We ran r²SCAN+rVV10 on a shorted parallel-plate capacitor made of (0001)-oriented WZ Al0.75Y0.25N and (111)-oriented, carbon-terminated TaC electrodes (8 cation layers thick, ordered alloy with minority cations in zigzag chains, rock-salt TaC strained to match the film, abrupt interfaces, single domain) (remark: not checked against measurements; the electrode is strained by up to 6.2%) and found that its P⊥ (E = 0, mid-film structure, vs. layered hexagonal) is 119.3 μC cm⁻², its electric displacement field at the center of the film is 121.8 μC cm⁻² and its relative change in out-of-plane lattice spacing from bulk to film center at the same in-plane lattice is 0.4 %.

We ran PBEsol ΔSCF on r²SCAN geometries on a Zr atom (bonded to 6 O at 2.07 to 2.19 Å and 1 F at 2.10 Å; bonded to the added F; 2.9 Å into the orthorhombic Hf0.5Zr0.5O2 from the electrode's outer plane that the polarization points towards) at interstitial F (2.5 Å into the orthorhombic Hf0.5Zr0.5O2 from the electrode's outer plane that the polarization points towards) in a stack of orthorhombic Hf0.5Zr0.5O2 between W(001) electrodes with 6.0 more O per nm² (remark: atoms' shifts narrowly missed their lab check; one small model of the interface; the stack has a lower, rebuilt form; includes a wider rearrangement of the stack; without the defect, a final state screened by an electron from the metal, up to 1 eV under the poorly screened one; a final state screened by an electron from the metal, up to 1 eV under the poorly screened one) and found that its Zr 3d core-level shift (CLS) referenced to the same atom in the defect-free cell is -0.01 eV, its initial-state component of the Zr 3d CLS vs. the same atom in the defect-free cell is -0.19 eV and its ΔEB^final(Zr 3d), screening term only, vs. the same atom without the defect is 0.18 eV.

When F on O's site next to Ti on Hf's site in HfO2 [Pca21] (charge +2, spin 1/2, on the O site with 3 Hf at a mean 2.10 Å, about C1 symmetry, nucleus: Ti with 6 O at 1.88 to 2.10 Å and 1 F at 2.47 Å, part of the defect, 2.1 Å from the atom with the most spin) is calculated with PBEsol on HSE06 geometries (remark: the electron may be partly the host's own), the Voronoi atomic spin population ρ is -0.024 electrons.

We ran r²SCAN on r²SCAN+rVV10 geometries on a C atom (bonded to 3 H and O; one of 4 alike) of intact adsorbed Si(OMe)4 on bare Cu(111) (coverage 1.14 per nm²) and found that its C Bader charge (ground state) is 0.46 e and its range of initial-state C 1s core-level shifts among like atoms (max − min) is 0.26 eV.

When an O atom (bonded to 2 In and 1 Ga; 3.99 Å from the defect) at interstitial H (charge +1; as a hydroxyl; nearest metals Ga at 2.3 Å, Ga at 2.7 Å, In at 2.7 Å, Ga at 2.8 Å and Ga at 2.9 Å) in amorphous indium gallium oxide with an atomic In:Ga ratio of 1:2 is calculated with LAK on r²SCAN geometries (remark: such values missed their lab check; a learned potential made the glass; includes a lasting rearrangement of the glass), the C_Q (e²qQ/h) of ¹⁷O is 4.29 MHz.

We ran HISS on the boron-silicon pair (B_Si–Si_N) in beta-trisilicon tetranitride (N site with Si coordination number 3 and average bond distance 1.73 Å, supercell moment 1 μB for charge +1, 0 μB for charge 0) (remark: the same atoms are lower as another defect; such barriers missed their lab check, and real ones can be far lower) and found that its Marcus barrier for electron capture in charge state +1 is 2.49 eV and its Marcus barrier for hole capture in charge state 0 is 0.22 eV.

When an O atom (in C4H10AlO; bonded to C and Al, and to Al of the surface) of reacted AlMe2(OiPr) (split into C4H10AlO (on Al and N) and CH3 (on Al)) on AlN(10-10) (clean surface) (surface concentration Γ = 0.59 nm⁻²) is calculated with PBEsol ΔSCF on r²SCAN+rVV10 geometries (remark: not checked against measurements; other products may be lower), the BE(O 1s) − BE(O 1s of O bonded to C and Al in AlMe2(OiPr) gas) is 0.40 eV.

We ran r²SCAN on HSE06 geometries on Ca on Ga's site next to Zn on Ga's site in β-Ga2O3 [C2/m] (charge -1, spin 1/2, on the Ga site with 4 O at a mean 1.84 Å and the Ga site with 6 O at a mean 2.00 Å, about C1 symmetry, nucleus: Ca with 6 O at 2.18 to 2.32 Å, part of the defect, 2.24 Å from the atom with the most spin) (remark: the isotropic part lacks core polarization) and found that its A_iso(⁴³Ca) is 3.25 MHz and its anisotropic ⁴³Ca hyperfine constant b (A∥ = a + 2b) is -0.12 MHz.

We ran r²SCAN+rVV10 on the reaction O-H* + Al(NMe2)3 → O-Al(NMe2)2* + HNMe2 (first ligand exchange) on α-cristobalite SiO2(101) slab with 4.9 single Si–OH groups per square nanometer of surface (1.63 nm² supercell) and found that its calculated thin-slab band gap including surface states before the reaction is 6.71 eV and its calculated energy gap of the reacted thin slab including surface states once any gaseous product has left is 4.13 eV.

When a Zr atom (bonded to 6 O at 1.98 to 2.21 Å; 4.4 Å from the defect's centre; 4.9 Å into the amorphous Hf0.5Zr0.5O2 from the SiO2/Hf0.5Zr0.5O2 interface nearest the channel's upper face) at interstitial H (charge +1; 4.9 Å into the amorphous Hf0.5Zr0.5O2 from the SiO2/Hf0.5Zr0.5O2 interface nearest the channel's upper face) in a stack of Si(001)/SiO2/Hf0.5Zr0.5O2 stack is calculated with r²SCAN ΔSCF on HSE06 geometries (remark: atoms' shifts narrowly missed their lab check; one small model of the interface; without the defect, a final state kept from drawing electrons into an empty level; a final state kept from drawing electrons into an empty level), the Zr 3d core-level shift (CLS) referenced to the same atom in the defect-free cell is 0.05 eV.

We ran PBE0-D3(BJ) on r²SCAN+rVV10 geometries on the reaction Si-CH3 + HBr → Si-Br + CH4 of one molecule with one Si-CH3 bond in amorphous SiC:H dielectric whose H atomic fraction is 42% (represented by Si40C44H60) (bond length 1.89 Å, site chosen for a low product, attacked atom Si (4 C), leaving atom C (3 H, 1 Si, at 104°, 109° and 122° to the bond)) (remark: not checked against measurements; the glass is a bond-switching model) and found that its initial-state energy (molecule next to the bond) referenced to the free gas and the bare glass is -0.37 eV.

We ran r²SCAN+rVV10 on an S atom (in SH; bonded to H, and to Zn of the surface) of the adsorbed product of the step OH* + H2S → SH* + H2O on hydroxylated wurtzite ZnO(0001) (5.6 bridging OH/nm²) (surface concentration Γ = 0.92 nm⁻²) (remark: the slab has an unscreened polarization field; the product may have lower forms) and found that its bonded S–H distance is 1.34 Å, its bond length between adsorbate S and surface Zn is 2.28 Å and its height above the topmost non-hydrogen atom of the adsorbate-free surface is 1.0 Å.

When the reaction Mo(cyclo[CCHCHCHCH])(Cp)* → Mo(Cp)* + cyclo[CCHCHCHCH]* on Mo/N-terminated β-Mo2N(001) is calculated with harmonic transition-state theory on r²SCAN+rVV10//rev-vdW-DF2 (remark: the same calculation in rev-vdW-DF2 missed its lab check on barriers; an adsorbate's ring lies on the surface, and has nearly left its metal; the saddle has no imaginary mode on a rigid slab; the barrier may be too low, as DFT didn't follow the whole path; the barrier may be far too high, as the path may not begin at the reactant's lowest pose), the log₁₀ of the forward rate constant kf (s⁻¹) at 200 °C is -1.9, the log₁₀ of the forward rate constant kf (s⁻¹) at 300 °C is 0.9 and the log₁₀ of the forward rate constant kf (s⁻¹) at 400 °C is 2.9.

When the arsenic-hydrogen pair (As_Ga–H_i) in zinc-blende gallium(III) arsenide (spin-polarized, total moment 1 μB at charge state 0 and 0 μB at charge state -1) is calculated with HISS (remark: one charge is never the lowest (negative U); such values missed their lab check), the luminescence band width at 0 K for capture of an electron by the defect with charge 0 is 0.13 eV and the photoluminescence linewidth at 0 K for recombination of a valence-band hole with the defect in charge state -1 is 0.12 eV.

We ran r²SCAN+rVV10 on a short-circuited ZrB2(0001)/Hf0.5Zr0.5O2(001)/ZrB2(0001) capacitor with a polar Pca2_1 film and Zr-terminated electrodes (8 cation planes thick, ordered alloy, AlB2-type ZrB2 strained to fit the film, abrupt single-domain model, polarization counted from cubic fluorite, polarized from bottom to top, with one O moved from the film's outermost layer into the electrode at the bottom interface, one per 79 Å², neutral cell, planes counted from the interface that the polarization points away from) (remark: not checked against measurements; the film became distorted at an interface) and found that its change in band position relative to the Fermi level in cation plane 1 on introducing the defect is 0.16 eV, its change in band position relative to the Fermi level in cation plane 2 on introducing the defect is 0.06 eV, its change in band position relative to the Fermi level in cation plane 3 on introducing the defect is 0.04 eV, its change in band position relative to the Fermi level in cation plane 4 on introducing the defect is 0.03 eV, its change in band position relative to the Fermi level in cation plane 5 on introducing the defect is 0.01 eV and its change in band position relative to the Fermi level in cation plane 6 on introducing the defect is 0.00 eV.

When an extra W atom in amorphous SiOₓ with x = 1.5 (Fermi level at mid-gap) is calculated with r2SCAN (remark: not checked against measurements; the glass is a bond-switching model; no lower charge was tried), the ground-state charge state is 0.00 e.